Calculated properties

hybrid DFT (HSE06) run on KCN [Cc] finished: calculated energy band gap = 6.98 eV
DFT-LDA run on HfMoSi [P-62m] finished: calculated energy band gap = 0.00 eV
HISS run on Pd4Cu3Sn2 [C2/m] finished: calculated energy band gap = 0.00 eV
hybrid DFT (HSE06) run on Co₃Al₂Se₆ [R3] finished: calculated energy band gap = 1.82 eV